Simulation summary

the CrN₂ (101̄0) surface (space group No. 194) (outermost layer Cr, subsurface 4 N) was studied in r2SCAN meta-GGA, where its work function φ equals 4.1 eV.
Within r2SCAN with HSE06 band edges, a Ta substitutional on Si (Ta_Si) in sinoite (Si₂ON₂) is found to have a ZPL for capture of a valence-band hole (initial charge state 0) of 3.85 eV, a reorganisation energy λ for hole capture by a centre of charge 0 of 1.03 eV, an average phonon energy ⟨ħω⟩ for hole trapping at a defect of charge 0 of 96 meV, a lower-bound Huang-Rhys factor for capture of a hole by the defect with charge 0 of 10.6, a ΔEb (classical, nonradiative hole capture, q = 0) of 1.94 eV and a PL band maximum ħω_max for radiative capture of a VBM hole in charge state 0 of 2.82 eV.